Task: estimate the PET-OMAD-S (machine-learned potential) result for PtSn3S8 (R-3m) (biaxial ε∥ = +0.8%, (0001) plane) (remark: without LO-TO splitting).
Answer: top zone-centre optical mode 324 1/cm

Task: estimate the PET-OMAD-S (machine-learned potential) result for rock-salt zinc(II) sulfide (Fm-3m).
Answer: bulk modulus 88 GPa
Experimentally, ZnS (Fm-3m) has a bulk modulus of 103.6 GPa (6-coordinate, high-pressure phase).

Q: What does rev-vdW-DF2 give for ordered W0.5Mo0.5O3 (Pm) (biaxial ε∥ = +2%, (001) plane)?
A: The longest Mo bond length in the first coordination shell is 2.182 Å and the out-of-plane strain ε⊥ for the (001) orientation is -2.832 %.

Q: What does HSE06@PBE give for a 2D slab of stannous oxide?
A: The ionization potential (IP) is 6.1 eV.

Q: What does HSE06@PBE give for SnSi11 (Cm)?
A: The calculated Eg^dir is 1.140 eV.

Q: What does PBE give for Al2NiMo (Fm-3m)?
A: The softest optical mode frequency at q = 0 (negative if unstable) is 177.0 1/cm.

Q: What does r²SCAN give for WMgCd2O6 (I4/m)?
A: The E_f is -2.0 eV atom⁻¹.

Q: What does HSEsol give for ZrCrAgTe4 (P2/m)?
A: The magnetic moment per atom is 0.4 Bohr magnetons per atom.